Cu substituting for Al at the Σ5 (210)[001] symmetric tilt grain boundary in L12 Al3Sc, substituting for Al 1.9 Å from the boundary plane, one solute atom per 1.12 nm²; r²SCAN (remark: not checked against measurements); bulk-to-segregation-site energy difference for the solute, substitutional in bulk Al₃Sc as reference (negative = exothermic segregation) -0.28 eV